Calculated properties

crystal, space group, case, method, remark, result
CdCl2-type nickel dichloride, -, at 300 K, r2SCAN+U+rVV10, -, heat-carrier mean free path (median) 21 nm; median phonon group velocity (heat-carrying modes) 2.9 km s⁻¹; κ-weighted median phonon relaxation time 6.1 ps
CaS4Sr3, #65, at 300 K, r2SCAN+rVV10, -, ω at 50% κph accumulation (100 nm grains) 85 1/cm; ω at 90% κph accumulation (100 nm grains) 165 1/cm
BaMn2O14Si4Sr2, #5, -, r2SCAN+U and HSE06, signs depend on the cell's orientation, piezoelectric stress constant (e34) -0.01 C/m2; piezoelectric stress constant (e36) -0.41 C/m2
B2H4Li2O8, #14, at 300 K, r2SCAN+rVV10, -, ω at 50% κph accumulation 73 1/cm; ω at 90% κph accumulation 141 1/cm
BiAuSeS, R3m, holes, r2SCAN + spin-orbit coupling, "The undoped crystal's own electrons and holes change the coefficient by 10 μV/K or more up to 10¹⁹ per cm³ at 600 K and up to 10²⁰ at 900 K, and the second set's often at heavier doping and lower temperature too. Those values, of which some even have their sign reversed, hang on the gap, and on giving electrons and holes the same relaxation time. r2SCAN usually makes a gap too narrow. HSE06 gives these bands a gap of 0.71 eV", maximum power factor divided by relaxation time at 300 K 41 ×10¹⁰ W/(m K² s); maximum power factor divided by relaxation time at 600 K 85 ×10¹⁰ W/(m K² s); maximum power factor divided by relaxation time at 900 K 110 ×10¹⁰ W/(m K² s)
Sr2PdHfO6, P21/c, at 300 K, r2SCAN, -, ω at 50% κph accumulation 63 1/cm; ω at 90% κph accumulation 267 1/cm
GdVO4 (gadolinium orthovanadate), #125, at 600 K, r2SCAN, -, a-axis lattice thermal conductivity of a single 100 nm grain 3.0 W m⁻¹ K⁻¹; lattice thermal conductivity κL of an individual 100 nm crystallite along the b axis 3.0 W m⁻¹ K⁻¹; lattice contribution to the thermal conductivity along c within one grain of size 100 nm 3.0 W m⁻¹ K⁻¹
Fe3O6Rb5, #122, -, r2SCAN+U and HSE06, -, high-frequency dielectric constant 3.27; phonon contribution to the static permittivity 7.37; index of refraction (n) 1.81; birefringence Δn 0.015; reflectivity below the band gap 0.083; optical polarizability 28.6 Å³ per formula unit
CaNi2O12Sr3W2, #1, -, r2SCAN+U and HSE06, signs depend on the cell's orientation, piezoelectric charge coefficient d31 0.6 pC/N; piezoelectric charge coefficient d32 -1.0 pC/N; piezoelectric charge coefficient d33 0.3 pC/N; piezoelectric charge coefficient d34 -1.3 pC/N; piezoelectric charge coefficient d35 -0.7 pC/N; piezoelectric charge coefficient d36 0.1 pC/N
C40 chromium disilicide, #180, mobile electrons, r2SCAN + spin-orbit coupling, "The undoped crystal's own electrons and holes change the coefficient by 10 μV/K or more up to 10¹⁹ per cm³ at 600 K and up to 10²⁰ at 900 K, and the second set's often at heavier doping and lower temperature too. Those values, of which some even have their sign reversed, hang on the gap, and on giving electrons and holes the same relaxation time. HSE06 gives these bands a gap of 1.37 eV", 900 K Seebeck coefficient when doped to 1e+18 carriers per cubic centimeter 73 uV/K; 900 K Seebeck coefficient when doped to 1e+19 carriers per cubic centimeter -24 uV/K; 900 K Seebeck coefficient when doped to 1e+20 carriers per cubic centimeter -337 uV/K; 900 K Seebeck coefficient when doped to 1e+21 carriers per cubic centimeter -214 uV/K
HfIn2S3, #11, -, HSE06 + spin-orbit coupling, -, Seebeck coefficient α at 300 K without doping -5 uV/K; Seebeck coefficient α at 600 K without doping -22 uV/K; Seebeck coefficient α at 900 K without doping -33 uV/K
S2SeSr6Te3, #12, -, r2SCAN + spin-orbit coupling, -, "intrinsic σ/τ along the most conductive axis at 900 K 7.9e-05 ×10¹⁸ per Ω m s; undoped electrical conductivity normalised by relaxation time τ (second principal axis, 900 K) 7.7e-05 ×10¹⁸ per Ω m s; relaxation-time-normalized conductivity at 900 K (undoped, third-highest principal value) 5.8e-05 ×10¹⁸ per Ω m s"